Computed values

gaseous SnMe3(acac)⁻ (doublet, anion of: (acetylacetonato)trimethyltin) was studied in ωB97X-D3(BJ), where its shortest center-to-ligand Sn-C distance equals 2.151 Å, its center-to-ligand d$_{max}$(Sn–C) equals 2.199 Å, its shortest center-to-ligand Sn-O distance equals 2.048 Å, its center-to-ligand d$_{max}$(Sn–O) equals 2.156 Å, its C-Sn-C bond angle (min.) equals 97 degrees and its maximum C-Sn-C angle equals 120 degrees.

Within r2SCAN+rVV10//rev-vdW-DF2, loss of one H atom from adsorbed CH$_{3}$CH(CH$_{3}$)O to the surface, forming CH$_{3}$C(CH$_{3}$)O* and H*, on Si-terminated TiSi$_{2}$ (C54) (111) (remark: the same calculation in rev-vdW-DF2 missed its lab check) is found to have an E$_{a}$ from the adsorbed reactant of 1.44 eV.

Within r2SCAN-D4/SMD//B3LYP-D4 with no outer waters and a literature proton hydration energy, the aqueous equilibrium [ZrCl(OH)(H2O)6]²⁺ + Cl⁻ + H⁺ ⇌ [ZrCl2(H2O)6]²⁺ + H2O (remark: not checked against measurements, and ωB97M-V/SMD's mean absolute error on binding constants is 8.1 log units) is found to have a log K$_{eq}$ at 25 °C of 1.7.

Within HISS, molybdenum on the hafnium site (Mo$_{\mathrm{Hf}}$) in baddeleyite-type HfO$_{2}$ (net spin 1 μB at charge -3 and 0 μB at charge -4, in a metastable form at charge -3) (remark: one charge is never the lowest (negative U); this method missed its lab check) is found to have an ε(-3/-4) − E$_{v}$ of 6.46 eV and an E$_{c}$ − ε(-3/-4) of 0.12 eV.

Within r²SCAN, cubic CaF$_{2}$ (calcium fluoride) [Fm$\bar{3}$m, no. 225] (fluorite-type structure, in tension along [110], other stresses relaxed) is found to have a transverse strain along [001] at 1% tensile strain of -0.1 %, a transverse strain along [001] at 2.5% tensile strain of -0.3 %, a transverse strain along [001] at 5% tensile strain of -0.6 %, a transverse strain along [001] at 7.5% tensile strain of -0.7 % and a transverse strain along [001] at 10% tensile strain of -0.8 %.

the dissociative attachment process e + SiF$_{4}$(NH$_{3}$) → F⁻ + SiF$_{3}$(NH$_{3}$) in the gas phase was studied in r2SCAN-D4//ωB97X-D3(BJ) (remark: not checked against measurements), where its thermodynamic threshold (T = 0 K) equals 3.40 eV.

Within r²SCAN, the Si vacancy at the Ca-terminated CaSi(010) surface (CrB structure) (ideal cut, lowest-energy termination) (remark: not checked against measurements; uses lower magnetic states in which it wasn't relaxed) is found to have an effective formation energy with chemical potentials set by the stoichiometric bulk crystal at 300 °C of 1.05 eV.

Arsenic on the silicon site (As$_{\mathrm{Si}}$) in sinoite (Si$_{2}$ON$_{2}$) was studied in r2SCAN with HSE06 band edges (remark: such peaks were too low in GaN; this method missed its lab check on levels), where its peak photon energy emitted if hole capture by the -1 charge state is radiative equals 2.28 eV.

Within r²SCAN, a melt-quenched TiN film of about 5 Å thickness between two fcc Rh(111) crystals (the lowest in energy of 3 small samples, listed from the bottom up, close-packed rows parallel, the two leads aligned) (remark: this method missed its lab check; a learned potential made the glass; the film has reacted with the leads) is found to have a W$_{sep}$ (rigid) at the weakest rigid cut of 3.39 J m-2, a work of separation with relaxation, at the weakest rigid cut of 2.52 J m-2, an unrelaxed W$_{ad}$, lower Rh/TiN of 4.56 J m-2 and a rigid work of separation between the TiN and the upper Rh of 3.39 J m-2.

Within PBEsol ΔSCF on r2SCAN+rVV10 geometries, a Si atom (bonded to 4 O, and to Ni of the surface) of intact adsorbed Si(OEt)4 on clean NiAl(110) surface (coverage 1.08 per nm²) (remark: not checked against measurements; partly dissociated, with a bond stretched by over 18%) is found to have a core-level Si 2p3/2 binding-energy shift (relative to Si bonded to 4 O in gaseous Si(OEt)4, after adding the adsorbate-free surface's work function) of -0.91 eV.

A Cl atom (in Cl3Hf; bonded to Hf, and to Ir of the surface) of the adsorbed product of the step HfCl4 → HfCl3* + Cl* on bare Ir(111) (coverage 0.98 per nm²) was studied in RPBE ΔSCF on r2SCAN+rVV10 geometries (remark: its lab check passed, but had no case like this; the product may have lower forms), where its binding energy of the Cl 2p3/2 photoemission line (zero at the Fermi level, calibrated using one measured line) equals 198.73 eV.

The initial uptake of (cyclopentadienyl)tris(dimethylamido)hafnium after the inhibitor trimethylamine (100 Pa; a layer with a one-molecule gap in each cell wherever it stays) on pristine Ru(0001) compared to a-HfO$_{2}$ with a surface OH density of 6.7 per nm² (precursor at 10 Pa) was studied in transition-state theory on optB88-vdW//r2SCAN+rVV10 (no better than guessing on published processes) (remark: r2SCAN+rVV10 missed its lab check on sticking probabilities; first steps on ideal surfaces, not a film's selectivity; one patch of a glass that a learned potential made; this approach missed its lab check on selectivity; uptake on Ru(0001) may be too high), where its log10 of the uptake rate ratio of Ru(0001) to HfO$_{2}$ at 150 °C equals -3.2, its log10 of the uptake rate ratio of Ru(0001) to HfO$_{2}$ at 250 °C equals -4.7 and its log10 of the uptake rate ratio of Ru(0001) to HfO$_{2}$ at 350 °C equals -5.6.